Computed values

crystal  system  functional  remark  ¹⁷O quadrupole coupling constant (C_Q) [MHz]
melt-quenched amorphous InGaZnO4 (quench rate 270 K/ps)  O atom (bonded to 1 In and 3 Zn; 2.89 Å from the defect) at an O vacancy (charge 0; the missing O was bonded to 1 In and 2 Zn; nearest metals Zn at 1.4 Å, In at 1.7 Å, Zn at 1.8 Å, In at 3.2 Å and Zn at 3.5 Å)  HSE06 on r2SCAN geometries  such values missed their lab check; a learned potential made the glass; the structure isn't a minimum in HSE06  2.33